We ran PBEsol+SOC on Pd<sub>3</sub>Ti<sub>2</sub> in C2/m and found that its average DOS within approximately ±0.2 eV of the Fermi level is 1.018 states/eV per atom.